Computed values

- amorphous Rh65Ta35, melt-quenched: DFT-PBEsol (remark: a learned potential made the glass) Ta-to-closest-Ta separation (typ.) 3.02 Å, representative nearest-Rh distance for Ta atoms 2.51 Å, Rh-to-closest-Rh separation (typ.) 2.64 Å